Simulation summary

Rhodium impurity atoms dissolved in hexagonal TaSi2 (tantalum disilicide) [P6_222] (Δμi ≤ 0 and vacancy E_f ≥ 0 as the only bounds on the rich limits, no limits from other compounds) was studied in r2SCAN (remark: this method missed its lab check), where its activation energy for Si-vacancy-mediated diffusion at equilibrium under Ta-rich conditions, referenced to the most stable site equals 1.99 eV and its activation energy for Si-vacancy-mediated diffusion at equilibrium under Si-rich conditions, referenced to the most stable site equals 3.67 eV.